r²SCAN predicts that PbCd4SSe4 (R3m) has a heat of formation of -0.66 eV/atom. AM05 gives Ge<sub>2</sub>Si (I4/mmm) (starting prototype: MoSi<sub>2</sub>) a heat of formation of 0.32 eV/atom. rev-vdW-DF2 gives OsAs<sub>6</sub>O<sub>12</sub> (R-3) a heat of formation of -1.24 eV/atom. DFT-LDA predicts that ordered Cr<sub>2</sub>Al<sub>0.5</sub>Ga<sub>0.5</sub> (P4/nmm) (remark: doubtful: it includes the strain energy of another functional's geometry) has a heat of formation of -0.09 eV/atom. HSE gives Ta<sub>6</sub>FeBi<sub>2</sub> (P-62m) a heat of formation of 0.35 eV/atom. GGA-PBEsol predicts that SrBaZrVO<sub>6</sub> (F-43m) has a heat of formation of -3.11 eV/atom. BEEF-vdW gives Ba3Ni2O5 (Cmmm) (remark: doubtful: it includes the strain energy of another functional's geometry) a heat of formation of -1.90 eV/atom. GGA-PBEsol gives LuRu<sub>2</sub>GaC (Cmcm) a heat of formation of -0.36 eV/atom. PET-OMAD-S (machine-learned potential) predicts that BaMg<sub>2</sub>Au<sub>2</sub> (I4/mmm) has a heat of formation of -0.58 eV/atom. PET-OMAD-S (machine-learned potential) predicts that NbMoAlC (P-3m1) has a heat of formation of -0.39 eV/atom. MACE-MPA-0 (machine-learned potential) gives NaErO<sub>2</sub> (I4<sub>1</sub>/amd) a heat of formation of -2.97 eV/atom. vdW-DF2 gives MgY<sub>2</sub>O<sub>4</sub> (Cmce) a heat of formation of -3.68 eV/atom.